Simulation summary

Within DFT (PBEsol), the band of the symmetric N-C stretch of CH3 bonded to N (mixed with the rock of CH3 bonded to N; one mode per cell) at the reacting site after the step SiMe3(NMe2) → SiMe3* + NMe2* on bare AlN(10-10) (simulation cell of 0.9 nm²) (remark: the product may have lower forms) is found to have an average bond length for the stretching mode of 1.442 Å.